Relaxed structures from a DFT study of V on Si's site at the Si core of the 90° Shockley partial in SiC (F-43m)

They can include metastable forms and reference structures, such as a clean host or a free molecule. Learned potentials proposed many of the starting structures, and made any amorphous part.

The defect in the dipole's cell (C288Si287V, charge +2, net moment 1 μB), relaxed in r2SCAN:
576
Lattice="15.0888 -15.1411 0.0158 16.9147 15.1411 -0.0209 0 0 12.3218" pbc="T T T"
C 8.439 -7.885 0.016
C 13.822 -7.879 0.007
Si 15.608 -7.257 0.006
C 15.638 -5.362 0.008
C 20.927 -5.388 0.009
Si 22.699 -4.787 0.026
Si 6.592 -4.713 0.011
Si 17.43 -4.74 0.006
C 22.75 -2.902 0.027
C 27.845 -2.911 0.007
C 6.517 -2.813 0.004
C 17.529 -2.848 0.005
Si 8.302 -2.179 0.016
C 14.244 -0.304 0
C 16.275 2.217 0.003
C 27.274 2.16 0.002
C 11.092 2.372 0.024
Si 18.087 2.846 -0.002
Si 12.845 2.932 0.025
C 18.155 4.734 0.003
C 23.55 4.678 0.028
C 12.876 4.783 0.015
Si 25.352 5.325 0.004
Si 9.352 5.401 0.001
Si 14.641 5.394 0.01
Si 19.954 5.352 0.006
C 9.344 7.248 0.006
C 14.639 7.265 0.009
C 19.966 7.251 0.002
Si 11.107 7.865 0.026
Si 16.405 7.895 0.002
Si 21.754 7.879 0.006
C 16.364 9.78 -0.005
C 21.726 9.785 -0.006
Si 12.828 10.363 0.007
Si 18.127 10.411 -0.009
C 7.816 -0.318 0.052
Si 10.929 0.555 0.138
Si 23.547 2.752 0.065
C 11.081 9.722 0.051
Si 24.521 -2.321 0.171
C 25.056 -0.498 0.605
C 26.592 -0.489 1.313
Si 8.702 0.527 1.359
C 13.063 -12.932 1.539
Si 14.826 -12.296 1.54
C 14.745 -10.405 1.544
C 20.041 -10.371 1.528
Si 11.132 -9.803 1.549
Si 16.514 -9.775 1.542
C 11.126 -7.879 1.546
C 16.493 -7.887 1.545
C 21.781 -7.886 1.542
Si 12.926 -7.251 1.547
Si 18.265 -7.259 1.544
C 18.29 -5.375 1.546
C 7.544 -5.305 1.547
C 12.952 -5.341 1.547
Si 20.066 -4.759 1.549
Si 9.357 -4.681 1.524
Si 14.763 -4.729 1.547
C 20.143 -2.874 1.543
C 3.823 -2.818 1.55
C 9.404 -2.751 1.482
C 14.855 -2.829 1.546
Si 11.306 -2.16 1.536
Si 16.684 -2.208 1.541
C 22.166 -0.384 1.491
C 16.912 -0.319 1.528
Si 3.483 0.343 1.541
Si 18.755 0.31 1.5
Si 30.184 0.315 1.499
C 3.274 2.226 1.522
C 18.957 2.197 1.531
C 8.463 2.334 1.516
Si 26.274 2.725 1.55
Si 20.798 2.801 1.535
Si 4.991 2.906 1.511
C 15.498 4.742 1.547
C 20.847 4.706 1.544
C 26.246 4.666 1.538
Si 6.703 5.401 1.514
Si 17.281 5.372 1.544
C 22.665 7.247 1.548
C 17.291 7.261 1.542
Si 19.072 7.89 1.54
C 13.714 9.756 1.55
C 19.04 9.786 1.534
Si 15.463 10.401 1.536
Si 20.816 10.426 1.534
C 15.373 12.286 1.52
Si 17.111 12.932 1.515
C 16.908 14.824 1.495
Si 23.548 -7.287 1.557
Si 7.541 -7.243 1.559
C 23.542 -5.443 1.564
Si 25.29 -4.831 1.629
Si 21.921 -2.274 1.556
Si 26.964 -2.324 1.554
Si 5.597 -2.144 1.561
C 5.327 -0.256 1.572
C 11.692 -0.284 1.588
Si 13.476 0.351 1.565
C 13.65 2.231 1.553
Si 15.434 2.86 1.55
Si 10.215 2.97 1.563
C 10.227 4.805 1.553
Si 22.655 5.322 1.567
Si 11.997 5.399 1.557
C 11.991 7.253 1.563
Si 13.751 7.884 1.551
C 25.261 -2.99 1.717
C 24.386 2.106 1.656
Si 23.918 0.231 1.87
C 9.132 -0.29 2.966
C 29.287 -0.332 3.002
Si 21.336 0.266 3.02
Si 27.406 0.267 2.959
Si 7.574 2.976 3.048
C 15.723 -12.926 3.081
Si 17.471 -12.287 3.083
C 12.054 -10.417 3.087
C 17.403 -10.404 3.084
Si 13.839 -9.781 3.085
Si 19.155 -9.763 3.082
C 8.441 -7.888 3.096
C 13.821 -7.881 3.087
C 19.136 -7.893 3.085
Si 15.608 -7.258 3.086
Si 20.897 -7.276 3.085
Si 10.233 -7.237 3.088
C 15.637 -5.363 3.087
C 20.902 -5.42 3.089
C 10.25 -5.306 3.081
Si 22.668 -4.844 3.096
Si 12.07 -4.704 3.092
Si 17.428 -4.741 3.087
Si 6.645 -4.648 3.091
C 22.672 -3.019 3.092
C 17.521 -2.85 3.083
C 27.848 -2.898 3.101
C 12.145 -2.795 3.101
C 6.644 -2.668 3.084
Si 2.86 -2.201 3.078
Si 14.007 -2.192 3.095
Si 19.319 -2.229 3.08
Si 8.586 -2.121 3.051
C 2.623 -0.309 3.063
C 14.259 -0.304 3.112
C 19.534 -0.34 3.058
Si 0.824 0.324 3.056
Si 16.089 0.328 3.088
Si 10.871 0.364 3.137
C 11.026 2.245 3.084
C 16.282 2.212 3.084
C 21.657 2.153 3.097
C 27.25 2.166 3.062
C 5.829 2.357 3.062
Si 18.09 2.841 3.077
Si 29.04 2.821 3.056
Si 12.799 2.871 3.093
C 12.851 4.744 3.092
C 18.16 4.734 3.081
C 23.547 4.678 3.128
C 7.584 4.815 3.056
Si 25.353 5.322 3.086
Si 9.345 5.414 3.087
Si 14.625 5.373 3.088
Si 19.959 5.355 3.083
C 14.63 7.249 3.088
C 9.341 7.26 3.09
C 19.976 7.262 3.08
Si 11.109 7.858 3.108
Si 16.398 7.886 3.082
Si 21.77 7.898 3.084
C 11.09 9.706 3.133
C 16.359 9.772 3.076
C 21.76 9.825 3.073
Si 12.826 10.366 3.095
Si 18.121 10.406 3.071
C 18.023 12.294 3.058
Si 14.465 12.921 3.051
Si 6.006 0.507 3.174
Si 23.536 2.754 3.186
Si 24.353 -2.345 3.269
C 23.839 -0.513 3.733
Si 8.097 0.528 4.257
C 22.298 -0.504 4.407
C 26.736 -0.377 4.544
C 13.046 -12.935 4.619
Si 14.817 -12.3 4.623
C 14.74 -10.408 4.627
C 20.037 -10.368 4.634
Si 11.151 -9.781 4.63
Si 16.511 -9.777 4.628
C 11.137 -7.867 4.629
C 16.49 -7.889 4.629
C 21.78 -7.878 4.629
Si 18.262 -7.263 4.629
Si 23.547 -7.275 4.644
Si 7.54 -7.242 4.635
Si 12.932 -7.246 4.629
C 18.284 -5.382 4.629
C 23.543 -5.425 4.649
C 7.544 -5.308 4.63
C 12.959 -5.342 4.63
Si 20.059 -4.773 4.629
Si 9.352 -4.671 4.633
Si 14.767 -4.73 4.63
C 20.129 -2.898 4.625
C 3.802 -2.837 4.613
C 14.865 -2.836 4.632
C 9.391 -2.739 4.639
Si 21.902 -2.331 4.614
Si 26.959 -2.268 4.631
Si 5.564 -2.153 4.611
Si 16.687 -2.208 4.626
C 5.159 -0.288 4.631
C 16.918 -0.32 4.623
Si 3.413 0.332 4.62
Si 18.735 0.313 4.605
Si 30.156 0.312 4.564
C 3.261 2.225 4.613
C 13.637 2.225 4.632
C 18.947 2.201 4.619
C 8.442 2.329 4.561
Si 20.778 2.816 4.622
Si 26.344 2.805 4.635
Si 4.98 2.909 4.617
Si 10.193 2.916 4.612
Si 15.428 2.853 4.624
C 15.494 4.737 4.626
C 20.84 4.716 4.627
C 26.282 4.71 4.62
C 10.22 4.774 4.619
Si 22.649 5.334 4.648
Si 6.699 5.409 4.607
Si 11.987 5.383 4.633
Si 17.278 5.367 4.622
C 11.988 7.243 4.643
C 17.288 7.255 4.621
C 22.663 7.253 4.628
Si 13.748 7.875 4.63
Si 19.069 7.883 4.619
C 13.714 9.746 4.628
C 19.033 9.777 4.61
Si 15.46 10.399 4.614
Si 20.808 10.415 4.609
C 15.367 12.288 4.598
Si 17.105 12.932 4.593
C 16.892 14.825 4.572
Si 25.299 -4.819 4.686
C 25.276 -2.97 4.741
Si 11.277 -2.155 4.665
C 11.565 -0.267 4.728
Si 13.424 0.349 4.662
C 24.561 2.141 4.74
Si 24.989 0.259 4.952
C 7.801 -0.277 5.918
Si 21.511 0.257 6.049
Si 8.294 -2.126 6.091
C 19.623 -0.342 6.105
C 29.366 -0.336 6.121
Si 6.029 0.347 6.127
Si 27.57 0.265 6.079
C 5.887 2.241 6.131
C 21.69 2.154 6.138
Si 7.592 2.942 6.112
C 7.585 4.791 6.137
Si 18.121 10.405 6.149
C 18.023 12.294 6.136
Si 14.47 12.911 6.14
C 15.722 -12.928 6.166
Si 17.473 -12.29 6.17
C 12.057 -10.411 6.171
C 17.405 -10.404 6.171
Si 13.84 -9.778 6.17
Si 19.16 -9.759 6.174
C 8.44 -7.885 6.176
C 13.822 -7.879 6.17
C 19.144 -7.883 6.173
Si 15.608 -7.256 6.17
Si 20.911 -7.263 6.175
Si 10.233 -7.238 6.172
C 15.638 -5.361 6.171
C 20.927 -5.389 6.175
C 10.255 -5.311 6.168
Si 22.699 -4.787 6.188
Si 6.59 -4.708 6.164
Si 12.075 -4.711 6.174
Si 17.429 -4.739 6.169
C 22.749 -2.902 6.188
C 27.844 -2.912 6.167
C 6.514 -2.815 6.152
C 12.163 -2.809 6.186
C 17.527 -2.847 6.167
Si 2.86 -2.205 6.157
Si 14.015 -2.198 6.176
Si 19.332 -2.226 6.157
C 2.619 -0.315 6.171
C 14.275 -0.311 6.176
Si 0.813 0.32 6.152
Si 16.09 0.327 6.159
C 16.279 2.212 6.163
C 27.274 2.159 6.164
C 11.063 2.336 6.167
Si 18.086 2.843 6.158
Si 23.547 2.752 6.225
Si 29.05 2.831 6.152
Si 12.822 2.906 6.165
C 18.154 4.732 6.163
C 23.55 4.678 6.188
C 12.866 4.767 6.172
Si 25.353 5.325 6.164
Si 9.345 5.403 6.153
Si 14.632 5.384 6.166
Si 19.953 5.351 6.166
C 9.342 7.25 6.163
C 19.964 7.248 6.162
C 14.634 7.258 6.169
Si 11.105 7.864 6.183
Si 16.4 7.889 6.161
Si 21.753 7.878 6.165
C 11.08 9.722 6.21
C 16.359 9.774 6.155
C 21.724 9.781 6.152
Si 12.827 10.362 6.167
Si 24.521 -2.321 6.332
Si 10.858 0.501 6.316
C 25.056 -0.498 6.765
Si 8.7 0.505 7.34
C 26.591 -0.49 7.475
C 8.476 2.336 7.627
C 13.062 -12.933 7.704
Si 14.824 -12.296 7.707
C 14.744 -10.406 7.709
C 20.054 -10.403 7.707
Si 11.132 -9.804 7.713
Si 16.513 -9.776 7.709
C 11.126 -7.879 7.712
C 16.493 -7.887 7.709
C 21.785 -7.902 7.714
Si 12.926 -7.253 7.712
Si 18.265 -7.259 7.711
Si 23.548 -7.292 7.719
Si 7.54 -7.243 7.715
C 18.29 -5.375 7.71
C 23.541 -5.447 7.725
C 7.536 -5.308 7.704
C 12.955 -5.345 7.716
Si 20.066 -4.76 7.713
Si 14.765 -4.731 7.713
Si 9.339 -4.645 7.686
C 20.144 -2.874 7.705
C 3.799 -2.837 7.699
C 14.862 -2.832 7.719
C 9.352 -2.665 7.655
Si 21.921 -2.275 7.717
Si 26.964 -2.325 7.715
Si 5.566 -2.192 7.693
Si 11.288 -2.151 7.714
Si 16.69 -2.208 7.706
C 22.167 -0.385 7.651
C 5.322 -0.302 7.71
C 16.925 -0.319 7.692
Si 3.483 0.328 7.701
Si 18.761 0.31 7.662
Si 30.18 0.313 7.668
Si 13.507 0.352 7.721
C 3.291 2.215 7.691
C 13.652 2.234 7.708
C 18.96 2.197 7.692
Si 26.273 2.725 7.711
Si 20.799 2.801 7.695
Si 5.027 2.862 7.683
Si 15.439 2.862 7.701
Si 10.203 2.985 7.672
C 15.498 4.743 7.706
C 20.846 4.704 7.704
C 26.245 4.666 7.699
C 10.229 4.816 7.704
Si 22.655 5.321 7.727
Si 6.714 5.378 7.692
Si 11.996 5.405 7.706
Si 17.28 5.371 7.702
C 22.663 7.244 7.708
C 11.991 7.258 7.72
C 17.288 7.258 7.702
Si 13.751 7.886 7.709
Si 19.067 7.883 7.699
C 13.713 9.757 7.71
C 19.029 9.777 7.692
Si 15.462 10.4 7.696
Si 20.803 10.408 7.688
C 15.371 12.284 7.681
Si 17.108 12.93 7.678
C 16.899 14.821 7.672
Si 25.29 -4.833 7.789
C 11.717 -0.285 7.766
C 24.386 2.106 7.817
C 25.261 -2.991 7.877
Si 23.919 0.231 8.03
C 8.162 -0.219 9.032
Si 27.404 0.266 9.121
C 15.734 -12.929 9.244
Si 17.485 -12.294 9.244
C 12.053 -10.419 9.249
C 17.407 -10.41 9.246
Si 13.837 -9.783 9.247
Si 19.163 -9.777 9.244
C 13.822 -7.884 9.249
C 19.139 -7.902 9.248
Si 15.608 -7.259 9.248
Si 20.9 -7.285 9.25
Si 10.227 -7.231 9.248
C 15.64 -5.365 9.25
C 10.239 -5.281 9.24
Si 6.605 -4.697 9.244
Si 17.43 -4.741 9.249
C 6.55 -2.781 9.233
C 17.526 -2.85 9.246
Si 2.864 -2.209 9.239
Si 19.323 -2.228 9.242
Si 8.351 -2.114 9.175
C 2.651 -0.318 9.233
C 19.539 -0.339 9.221
C 29.283 -0.333 9.167
Si 0.838 0.321 9.224
Si 16.114 0.332 9.249
Si 21.339 0.266 9.182
Si 6.19 0.379 9.217
Si 11.049 0.536 9.228
C 5.927 2.237 9.221
C 16.284 2.216 9.243
C 27.249 2.165 9.224
C 11.055 2.341 9.23
Si 18.094 2.842 9.236
Si 29.039 2.82 9.218
Si 7.649 2.879 9.217
Si 12.839 2.925 9.233
C 18.158 4.732 9.241
C 7.609 4.753 9.232
C 12.864 4.776 9.249
Si 25.352 5.322 9.246
Si 9.351 5.406 9.246
Si 14.637 5.389 9.245
Si 19.957 5.35 9.243
C 14.635 7.26 9.248
C 19.968 7.251 9.24
Si 16.401 7.891 9.242
Si 21.757 7.882 9.243
C 16.359 9.775 9.237
C 21.734 9.793 9.231
Si 18.121 10.405 9.231
C 18.026 12.294 9.22
Si 14.466 12.92 9.214
C 8.438 -7.886 9.256
C 20.904 -5.426 9.252
Si 22.668 -4.847 9.258
Si 12.068 -4.704 9.254
C 22.672 -3.022 9.253
C 27.848 -2.898 9.262
C 12.136 -2.792 9.268
Si 14.009 -2.195 9.26
C 14.275 -0.3 9.276
C 21.658 2.153 9.259
Si 23.536 2.754 9.347
C 23.546 4.678 9.289
C 9.342 7.253 9.251
Si 11.109 7.858 9.267
C 11.09 9.706 9.293
Si 12.827 10.366 9.256
Si 24.354 -2.347 9.43
C 23.84 -0.514 9.894
C 22.3 -0.505 10.568
C 26.734 -0.378 10.706
C 5.336 -0.297 10.747
Si 30.16 0.311 10.724
C 16.901 14.824 10.732
C 13.049 -12.936 10.778
Si 14.82 -12.301 10.781
C 14.741 -10.409 10.787
C 20.057 -10.399 10.78
Si 11.15 -9.781 10.789
Si 16.511 -9.779 10.785
C 11.136 -7.866 10.784
C 16.49 -7.89 10.788
C 21.786 -7.896 10.789
Si 18.262 -7.263 10.785
Si 23.549 -7.282 10.806
Si 7.537 -7.247 10.798
Si 12.932 -7.248 10.787
C 18.285 -5.382 10.788
C 23.544 -5.429 10.811
C 7.53 -5.312 10.789
C 12.961 -5.344 10.786
Si 20.06 -4.773 10.788
Si 25.3 -4.821 10.848
Si 9.326 -4.661 10.781
Si 14.769 -4.733 10.789
C 20.13 -2.898 10.786
C 3.807 -2.837 10.78
C 14.869 -2.836 10.79
C 9.322 -2.66 10.77
Si 21.904 -2.332 10.775
Si 26.958 -2.268 10.792
Si 5.573 -2.187 10.773
Si 11.231 -2.173 10.797
Si 16.692 -2.208 10.787
C 11.384 -0.255 10.832
C 16.924 -0.319 10.787
V 8.924 0.228 10.849
Si 3.501 0.331 10.754
Si 18.741 0.314 10.768
Si 13.499 0.41 10.797
C 3.299 2.217 10.763
C 8.519 2.241 10.771
C 18.947 2.202 10.781
C 13.64 2.261 10.788
Si 20.779 2.816 10.784
Si 26.343 2.805 10.796
Si 5.032 2.867 10.759
Si 10.217 2.949 10.798
Si 15.447 2.872 10.784
C 15.499 4.749 10.786
C 20.839 4.715 10.789
C 26.281 4.711 10.781
C 10.235 4.794 10.786
Si 22.648 5.332 10.81
Si 6.717 5.382 10.763
Si 12 5.399 10.797
Si 17.284 5.372 10.783
C 11.993 7.253 10.805
C 17.29 7.259 10.782
C 22.659 7.25 10.79
Si 13.754 7.883 10.791
Si 19.07 7.884 10.78
C 13.717 9.751 10.79
C 19.033 9.778 10.773
Si 15.463 10.403 10.776
Si 20.807 10.409 10.771
C 15.372 12.291 10.76
Si 17.112 12.932 10.756
C 25.276 -2.972 10.902
C 24.56 2.141 10.901
Si 24.988 0.259 11.114
Si 21.512 0.257 12.211
Si 27.57 0.265 12.238
C 15.73 -12.927 12.318
Si 17.48 -12.291 12.316
C 12.057 -10.411 12.329
C 17.408 -10.405 12.321
Si 13.84 -9.778 12.329
Si 19.161 -9.759 12.314
C 19.144 -7.883 12.322
Si 20.911 -7.261 12.326
Si 10.233 -7.241 12.323
C 10.252 -5.31 12.308
Si 12.073 -4.711 12.321
C 12.153 -2.8 12.312
Si 2.879 -2.201 12.323
Si 14.008 -2.199 12.32
Si 19.333 -2.226 12.318
C 2.674 -0.309 12.305
C 19.624 -0.342 12.267
C 29.366 -0.336 12.279
Si 0.838 0.323 12.298
Si 16.09 0.334 12.315
Si 6.073 0.376 12.308
C 5.904 2.249 12.306
C 21.689 2.154 12.3
Si 29.05 2.831 12.31
Si 7.621 2.913 12.278
C 7.599 4.771 12.301
C 18.036 12.302 12.301
Si 14.471 12.912 12.301
